Simulation summary

HSE06 on r2SCAN+rVV10 geometries run on polar orthorhombic Hf0.5Zr0.5O2 (space group Pca2₁), εxx = εyy = 0% referred to the polar phase's (001) plane, this phase's own lowest-energy orientation, one SQS realization, Hf16Zr16O64 (remark: not checked against measurements) finished: energy of the highest filled state with respect to the polar Pca2_1 film's, with the anions as the alignment reference = 0.00 eV, conduction band edge relative to that of the polar Pca21 film, with levels aligned at the anions = 0.00 eV
HSE06 on r2SCAN+rVV10 geometries run on monoclinic P21/c HfO2 with 3.12% cation-site Ba doping and 1.56% of O sites vacant for charge compensation, εxx = εyy = +1% referred to the polar phase's (001) plane, this phase's own lowest-energy orientation, one SQS realization, Hf31BaO63 (remark: not checked against measurements) finished: energy of the highest filled state with respect to the polar Pca2_1 film's, with the anions as the alignment reference = -0.01 eV, conduction band edge relative to that of the polar Pca21 film, with levels aligned at the anions = 0.17 eV
HSE06 on r2SCAN+rVV10 geometries run on monoclinic (P21/c) HfO2 with Al on 6.25% of the cation sites and compensating vacancies on 1.56% of the O sites, clamped to the polar phase's (111) plane at 0% biaxial strain, in its own lowest orientation, one quasi-random Hf30Al2O63 cell (remark: not checked against measurements; the monoclinic phase is strongly distorted) finished: energy of the highest filled state with respect to the polar Pca2_1 film's, with the anions as the alignment reference = -0.16 eV, conduction band edge relative to that of the polar Pca21 film, with levels aligned at the anions = 0.27 eV
HSE06 on r2SCAN+rVV10 geometries run on polar orthorhombic (Pca21) HfO2 with Si on 6.25% of the cation sites, clamped to the polar phase's (001) plane at -1% biaxial strain, in its own lowest orientation, one quasi-random Hf30Si2O64 cell (remark: not checked against measurements) finished: energy of the highest filled state with respect to the polar Pca2_1 film's, with the anions as the alignment reference = 0.00 eV, conduction band edge relative to that of the polar Pca21 film, with levels aligned at the anions = 0.00 eV